First-principles data

Task: estimate the r²SCAN + spin-orbit coupling result for electron carriers in Ga3 La1 O7 Sr1 in #35.
Answer: maximum PF/τ at 300 K 2.6 ×10¹⁰ W/(m K² s), maximum PF/τ at 600 K 7.1 ×10¹⁰ W/(m K² s) and maximum PF/τ at 900 K 13 ×10¹⁰ W/(m K² s)